Simulation summary

1. rhombohedral Bi₂CaS₃Se in No. 160: HSE06+D3 volume 25 Å³ per atom
2. orthorhombic CCa₂ in No. 62: r2SCAN meta-GGA net moment 0.0 μB per atom
3. trirutile F₆LiV₂: r2SCAN meta-GGA net moment 0.6 μB per atom
4. tetragonal Al₂EuH₈ in No. 82: r2SCAN+U, with Eu²⁺ and U = 5 eV position of the lowest empty 4f level by r2SCAN+U 11.9 eV, position of the highest filled 4f level by r2SCAN+U 1.4 eV
5. monoclinic AgAuBr₂Cl₂ in No. 15: vdW-DF3-opt2 net moment 0.0 μB per atom
6. rhombohedral La₂Li₃N₃ in No. 166: r2SCAN meta-GGA energy of formation -0.9 eV per atom
7. trigonal IKO₆Ti in No. 149: DFT (PBE) calculated band gap 1.9 eV
8. rhombohedral Li₅MgN₃Zn in No. 160: r2SCAN meta-GGA net moment 0.0 μB per atom
9. rhombohedral CoF₆K₂Pd in No. 148: r2SCAN+U volume 14 Å³ per atom
10. Co2Fe3VO8 in C2/m: r2SCAN+U largest atomic moment 3.96 μB, magnetisation 0.24 T, lead of parallel spins over the best other order -177 meV per magnetic atom
11. orthorhombic sodium fluoborate in No. 31: HSE06 hybrid DFT calculated band gap 10.4 eV
12. TiF4 in Pmmn: r2SCAN+rVV10 volume 15 Å³ per atom